Computed values

crystal  system  theory  remark  result
H(ads) on Ir(111) precovered with acac (C5H7O2) at 1.9 ligands/nm²  1.61 nm² cell, acac: acetylacetonate  RPBE//rev-vdW-DF2  the same calculation in rev-vdW-DF2 missed its lab check on clean surfaces  formation energy referenced to gas-phase H₂ -0.36 eV
C2* on O-precovered Ru(101̄5), 14.8 O nm⁻²  slab cell with a surface area of 1.35 nm²  rev-vdW-DF2  this method missed its lab check on clean surfaces; the layer rearranges into a higher form than its reference, and a lower one may exist; the search may have missed a lower arrangement of the layer  energy of formation from CH₄(g) and H₂(g) 4.75 eV; shift in adsorption energy vs. the clean surface (positive if weaker) 2.84 eV
one Cl atom replacing one O atom in a-InGaZnO₄  at an O site originally bonded to Ga at 1.93 Å, Zn at 1.95 Å, Ga at 1.97 Å, Fermi level at the conduction band minimum, against ½Cl2 and ½O2  HSE  a learned potential made the glass; not checked against measurements; one site in one model  ΔE_f (charge +1) 0.88 eV
MoCl* on Si-precovered Mo(110), 14.3 Si nm⁻²  slab cell with a surface area of 1.12 nm²  optB88-vdW//rev-vdW-DF2  the same calculation in rev-vdW-DF2 missed its lab check on clean surfaces; the surface itself rearranges  E_f [reference phases: Mo(s), HCl(g), H₂(g)] -1.13 eV; shift in adsorption energy vs. the clean surface (positive if weaker) -0.26 eV
Rh(111)-adsorbed BHN(C(CH₃)(NCH₃))(CH₃)  -  optB88-vdW//rev-vdW-DF2  the same calculation in rev-vdW-DF2 missed its lab check; some starts fell apart, so it may be short-lived  ΔE_f [BH₃(g)/NH₃(g)/CH₄(g)/H₂(g) reference] 0.73 eV
CH₂N/NiSi(111) with mixed Ni/Si termination  -  optB88-vdW//rev-vdW-DF2  the same calculation in rev-vdW-DF2 missed its lab check  E_f [CH₄(g)/NH₃(g)/H₂(g) reference] 0.47 eV
chlorine incorporated in place of oxygen in an amorphous oxide of In, Ga and Zn in the atomic ratio 1:4:1  O site with Ga, Zn and In neighbors at 1.91, 1.92 and 2.44 Å in the pristine host, Fermi level at the CBM, relative to ½Cl₂ and ½O₂  DD-PBE0  a learned potential made the glass; not checked against measurements; one site in one model; includes a lasting rearrangement of the glass  ΔE_f (charge -1) 3.05 eV
F_O in amorphous In-Zn oxide (In:Zn = 1:2)  relative to half a molecule each of F₂ and O₂, electron chemical potential at the CBM, O site with original nearest neighbours Zn at 1.95, 2.03 Å and In at 2.12, 2.51 Å  DD-PBE0  a learned potential made the glass; not checked against measurements; one site in one model  ΔE_f (charge +1) -1.23 eV; ΔE_f (charge -1) 0.11 eV